According to r²SCAN+rVV10, the band of the bend of OH bonded to Hf and Si (mixed with the Si-O stretch of OH bonded to Si; motion of the slab's own bonds; one mode per cell) at the reacting site after the step O-H* + Hf(OMe)4 → O-Hf(OMe)3* + MeOH on hydroxylated (101) face of α-cristobalite SiO₂ with 4.9 OH nm⁻² present as single silanols (cell covering 1.6 square nanometres) (remark: such values missed their lab check in r2SCAN+rVV10; the product may have lower forms) has a harmonic wavenumber of 972 cm-1.
According to HSE06 on r²SCAN geometries, an In atom (bonded to 5 O at 2.07 to 2.26 Å) in non-crystalline InGaZnO₄ formed by cooling at 270 kelvin per picosecond (no defects, quench #2) (remark: such values missed their lab check, which had only other elements; a learned potential made the glass) has a quadrupole coupling C_Q of ¹¹⁵In of 138 MHz.
At the PBEsol on HSE06 geometries level, Ti at an interstitial site in monoclinic HfO₂ (#14) (charge -1, spin 1/2, about C1 symmetry, nucleus: Hf with 7 O at 2.03 to 2.25 Å, 5.15 Å from the atom with the most spin) (remark: hardly checked against measurements for such a metal; the orbital term is left out, and may be large; the isotropic part lacks core polarization) shows an isotropic ¹⁷⁷Hf hyperfine coupling a of 18.0 MHz and an axial ¹⁷⁷Hf hyperfine coupling b (A∥ = a + 2b) of 0.43 MHz.
According to rev-vdW-DF2, a 5-atom W cluster on CH₃-terminated Si(111), with one CH₃ per top-layer Si atom (lowest-energy structure found, unreacted with the surface) (remark: the same calculation in r2SCAN+rVV10 missed its lab check) has an energy per atom relative to the bulk metal of 3.91 eV and a binding energy per atom against free atoms (positive if bound) of 4.82 eV.